crystal & system & theory & remark & result \\
\hline
V_As–F complex near the Al$_2$O$_3$/cation-terminated In$_{0.5}$Ga$_{0.5}$As(001) interface & 2.0 Å into In$_{0.5}$Ga$_{0.5}$As from interface 1 (cation-terminated top (001) face of In$_{0.5}$Ga$_{0.5}$As, in contact with Al$_2$O$_3$) & DFT-r2SCAN & one site in one model; includes a wider rearrangement of the stack; not checked against measurements & passivation reaction energy relative to F$_2$ molecules, with the Fermi level at In$_{0.5}$Ga$_{0.5}$As midgap (negative if exothermic) -3.78 eV; energy of passivation by HF with release of 1/2 H$_2$ (exothermic if negative), Fermi level at mid-gap of In$_{0.5}$Ga$_{0.5}$As -0.97 eV \\
V_O–2F complex near the interface of a-Hf$_{0.5}$Zr$_{0.5}$O$_2$ on a-SiO$_2$ & 1.2 Å from interface 1 on the amorphous Hf$_{0.5}$Zr$_{0.5}$O$_2$ side & HISS & one site in one model; a nearby site is lower; a lower state of another sort isn't counted; a lower structure may be missing; includes a wider rearrangement of the stack; not checked against measurements & passivation energy with respect to molecular F$_2$ for E$_F$ at midgap of amorphous Hf$_{0.5}$Zr$_{0.5}$O$_2$ (exothermic < 0) -8.17 eV; ΔE for passivation by 2 HF with H$_2$ released, negative if exothermic, E$_F$ at mid-gap of a-Hf$_{0.5}$Zr$_{0.5}$O$_2$ -2.09 eV \\
an N vacancy with added F near the interface of Si3N4 on the polar faces of GaN & 5.1 Å into the amorphous Si3N4 from interface 1, the Ga face, (0001), of GaN against Si3N4 & DFT-r2SCAN & one site in one model; includes a wider rearrangement of the stack; not checked against measurements & passivation reaction energy relative to F$_2$ molecules, with the Fermi level at GaN midgap (negative if exothermic) -3.29 eV; energy of passivation by HF with release of 1/2 H$_2$ (exothermic if negative), Fermi level at mid-gap of GaN -0.47 eV \\
an O vacancy with added F near the interface of HfO2 on Si(001) & 2.7 Å into the amorphous HfO2 from interface 1, the upper (001) face of Si against HfO2 & DFT-r2SCAN & one site in one model; a nearby site is lower; a lower state of another sort isn't counted; a lower structure may be missing; not checked against measurements & ΔE$_{rxn}$ for passivation (ref. molecular F$_2$, E$_F$ at Si midgap, neg. = exothermic) -5.27 eV; energy of the passivation reaction consuming HF and liberating 1/2 H$_2$, for a Fermi level in the middle of the Si gap (negative values exothermic) -2.45 eV \\